Q: What does rev-vdW-DF2 give for the surface reaction IrO(CH₂CHCH₂)_ads → IrO_ads + CH₂CHCH₂_ads over Ir(111)?
A: The TS Ir···C distance (bond cleavage) is 2.32 Å, the TS imaginary mode frequency with a frozen slab (absolute value) is 115 cm^-1, the net Bader charge of the adsorbate at the transition state is -0.10 e and the E_ZPE(TS) − E_ZPE(IS) is -0.02 eV.